Simulation summary

Q: What does r2SCAN give for Ba6HfO8 (Fm-3m) (remark: without LO-TO splitting)?
A: The highest phonon wavenumber at q = 0 (without LO–TO splitting) is 555 cm^-1.

Q: What does r2SCAN+rVV10 and r2SCAN give for CsSCN (Pnma)?
A: The strongest infrared line wavenumber is 2094 cm^-1, the integrated IR intensity (strongest peak) is 464 km/mol, the total integrated IR intensity is 970 km/mol and the largest ωLO among the polar modes is 2112 cm^-1.